DFT results

Sn6NiBa2(10-10) surface (P-3m1); r2SCAN (remark: on (10−10), N next to Ba, H to Ba and Sn); dissociation barrier of adsorbed NH3 (r2SCAN): 1.77 eV; kinetic barrier to dissociative adsorption of NH3 gas with the r2SCAN meta-GGA: 1.14 eV; E_TS(NH3 dissociation, r²SCAN): 1.143 eV
Hf2Cu2Ga3 (Cmmm), (010) surface; r2SCAN (remark: on (010), N next to Hf, H to Ga and Hf); dissociation barrier of adsorbed NH3 (r2SCAN): 1.01 eV; E_TS(NH3 dissociation, r²SCAN): -0.393 eV
Al11GaMg17(110) surface (Cm); r2SCAN (remark: on the Mg2GaAl side of (110), next to Mg); dissociation barrier of adsorbed NH3 (r2SCAN): 1.34 eV; kinetic barrier to dissociative adsorption of NH3 gas with the r2SCAN meta-GGA: 0.42 eV; dissociative chemisorption energy of NH3 with fragments on neighbouring sites at the r²SCAN level: -1.41 eV; E_TS(NH3 dissociation, r²SCAN): 0.424 eV
In3ZnZr2(131) surface (Cmmm); r2SCAN (remark: on (131), next to Zr); dissociation barrier of adsorbed NH3 (r2SCAN): 1.01 eV; E_TS(NH3 dissociation, r²SCAN): -0.108 eV
Li2Sr3Sn5 (P4/mbm), (110) surface; r2SCAN (remark: on the Sr side of (110), N next to Sr, H to Sn and Sr); dissociation barrier of adsorbed NH3 (r2SCAN): 0.98 eV; kinetic barrier to dissociative adsorption of NH3 gas with the r2SCAN meta-GGA: 0.19 eV; dissociative chemisorption energy of NH3 with fragments on neighbouring sites at the r²SCAN level: -0.68 eV; E_TS(NH3 dissociation, r²SCAN): 0.191 eV
InZnGeAs3(010) surface (Cm); r2SCAN (remark: on (010), N next to Ge, H to As); dissociation barrier of adsorbed NH3 (r2SCAN): 1.07 eV; dissociative chemisorption energy of NH3 with fragments on neighbouring sites at the r²SCAN level: -0.58 eV; E_TS(NH3 dissociation, r²SCAN): -0.14 eV
MnErGe(101) surface (Pnma); r2SCAN (remark: on (101), N next to Er, H to Er and Mn); dissociation barrier of adsorbed NH3 (r2SCAN): 0.69 eV; dissociative chemisorption energy of NH3 with fragments on neighbouring sites at the r²SCAN level: -2.35 eV; E_TS(NH3 dissociation, r²SCAN): -0.451 eV
Sc3Ge7 (Cmmm), (010) surface; r2SCAN (remark: on the Sc side of (010), N next to Sc, H to Ge and Sc); dissociation barrier of adsorbed NH3 (r2SCAN): 1.24 eV; kinetic barrier to dissociative adsorption of NH3 gas with the r2SCAN meta-GGA: 0.27 eV; E_TS(NH3 dissociation, r²SCAN): 0.273 eV
Nb5Sb4(110) surface (I4/m); r2SCAN (remark: on (110), next to Nb); dissociation barrier of adsorbed NH3 (r2SCAN): 1.80 eV; kinetic barrier to dissociative adsorption of NH3 gas with the r2SCAN meta-GGA: 0.74 eV; dissociative chemisorption energy of NH3 with fragments on neighbouring sites at the r²SCAN level: -0.31 eV; E_TS(NH3 dissociation, r²SCAN): 0.743 eV
AlBa2Si(001) surface (Amm2); r2SCAN (remark: on the second side of (001), N next to Ba, H to Ba and Si); dissociation barrier of adsorbed NH3 (r2SCAN): 0.69 eV; kinetic barrier to dissociative adsorption of NH3 gas with the r2SCAN meta-GGA: 0.15 eV; E_TS(NH3 dissociation, r²SCAN): 0.146 eV
Ga2Cu3Sr(110) surface (Cmcm); r2SCAN (remark: on the Cu side of (110), N next to Cu and Sr, H to Cu); dissociation barrier of adsorbed NH3 (r2SCAN): 1.06 eV; kinetic barrier to dissociative adsorption of NH3 gas with the r2SCAN meta-GGA: 0.26 eV; dissociative chemisorption energy of NH3 with fragments on neighbouring sites at the r²SCAN level: -1.17 eV; E_TS(NH3 dissociation, r²SCAN): 0.26 eV
Hf3GeN(130) surface (Cmcm); r2SCAN (remark: on (130), next to Hf); dissociation barrier of adsorbed NH3 (r2SCAN): 0.65 eV; dissociative chemisorption energy of NH3 with fragments on neighbouring sites at the r²SCAN level: -2.41 eV; E_TS(NH3 dissociation, r²SCAN): -0.557 eV
Ti8CN7(100) surface (Fm-3m); r2SCAN (remark: on the Ti4CN3 side of (100), N next to Ti, H to C and Ti); dissociation barrier of adsorbed NH3 (r2SCAN): 0.97 eV; kinetic barrier to dissociative adsorption of NH3 gas with the r2SCAN meta-GGA: 0.27 eV; E_TS(NH3 dissociation, r²SCAN): 0.272 eV
Sc3Te2Se2(001) surface (C2/m); r2SCAN (remark: on (001), N next to Sc, H to Sc and Te); dissociation barrier of adsorbed NH3 (r2SCAN): 1.94 eV; kinetic barrier to dissociative adsorption of NH3 gas with the r2SCAN meta-GGA: 0.69 eV; dissociative chemisorption energy of NH3 with fragments on neighbouring sites at the r²SCAN level: 0.55 eV; E_TS(NH3 dissociation, r²SCAN): 0.688 eV
Fe6CoSi (P4/mmm), (100) surface; r2SCAN (remark: on the Fe3Co side of (100), nearest to Co and Fe); dissociation barrier of adsorbed NH3 (r2SCAN): 1.01 eV; kinetic barrier to dissociative adsorption of NH3 gas with the r2SCAN meta-GGA: 0.11 eV; dissociative chemisorption energy of NH3 with fragments on neighbouring sites at the r²SCAN level: -1.45 eV; E_TS(NH3 dissociation, r²SCAN): 0.111 eV
UMn4Al8 (I4/mmm), (110) surface; r2SCAN (remark: on (110), next to Al); dissociation barrier of adsorbed NH3 (r2SCAN): 1.01 eV; kinetic barrier to dissociative adsorption of NH3 gas with the r2SCAN meta-GGA: 0.24 eV; dissociative chemisorption energy of NH3 with fragments on neighbouring sites at the r²SCAN level: -1.36 eV; E_TS(NH3 dissociation, r²SCAN): 0.237 eV
SrCu4Si (Cmmm), (010) surface; r2SCAN (remark: on the SrSi side of (010), N next to Sr, H to Si and Sr); dissociation barrier of adsorbed NH3 (r2SCAN): 0.87 eV; kinetic barrier to dissociative adsorption of NH3 gas with the r2SCAN meta-GGA: 0.19 eV; E_TS(NH3 dissociation, r²SCAN): 0.185 eV
Tm3Dy2S6(10-1) surface (C2/m); r2SCAN (remark: on (10−1), N next to Tm, H to Dy and Tm); dissociation barrier of adsorbed NH3 (r2SCAN): 1.80 eV; kinetic barrier to dissociative adsorption of NH3 gas with the r2SCAN meta-GGA: 0.77 eV; dissociative chemisorption energy of NH3 with fragments on neighbouring sites at the r²SCAN level: -0.64 eV; E_TS(NH3 dissociation, r²SCAN): 0.765 eV
GaCo2Zr2(112) surface (Immm); r2SCAN (remark: on (112), N next to Zr, H to Co and Zr); dissociation barrier of adsorbed NH3 (r2SCAN): 0.79 eV; E_TS(NH3 dissociation, r²SCAN): -0.4 eV; dissociative chemisorption energy of NH3 with fragments on neighbouring sites at the r²SCAN level: -2.12 eV
Ti4TaC4 (C2/m), (31-2) surface; r2SCAN (remark: on (31−2), next to Ti); dissociation barrier of adsorbed NH3 (r2SCAN): 0.75 eV; E_TS(NH3 dissociation, r²SCAN): -0.274 eV; dissociative chemisorption energy of NH3 with fragments on neighbouring sites at the r²SCAN level: -1.94 eV
Mn2DySi2(001) surface (I4/mmm); r2SCAN (remark: on the Dy side of (001), N next to Dy, H to Dy and Si); dissociation barrier of adsorbed NH3 (r2SCAN): 0.92 eV; kinetic barrier to dissociative adsorption of NH3 gas with the r2SCAN meta-GGA: 0.03 eV; dissociative chemisorption energy of NH3 with fragments on neighbouring sites at the r²SCAN level: -1.53 eV; E_TS(NH3 dissociation, r²SCAN): 0.031 eV
Cu5ZrB2(103) surface (Immm); r2SCAN (remark: on (103), N next to Zr, H to B and Zr); dissociation barrier of adsorbed NH3 (r2SCAN): 1.11 eV; E_TS(NH3 dissociation, r²SCAN): -0.152 eV
Y2InS (P63/mmc), (10-10) surface; r2SCAN (remark: on (10−10), N next to Y, H to In and Y); dissociation barrier of adsorbed NH3 (r2SCAN): 0.87 eV; E_TS(NH3 dissociation, r²SCAN): -0.092 eV
Mo3InTe3(10-10) surface (P63/m); r2SCAN (remark: on (10−10), N next to In, H to Te); dissociation barrier of adsorbed NH3 (r2SCAN): 2.28 eV; kinetic barrier to dissociative adsorption of NH3 gas with the r2SCAN meta-GGA: 1.90 eV; E_TS(NH3 dissociation, r²SCAN): 1.898 eV